Calculated properties

At the r²SCAN level, CeCu2O3 [P63cm] shows a volume of 15.9 Å³/atom.